Compound, Symmetry, Functional, Volume [Å^3/atom]
AgAu6Bi, P4/mmm, DFT (r2SCAN), 19.0
Ta8NiSe8, Pnma, DFT (r2SCAN), 19.7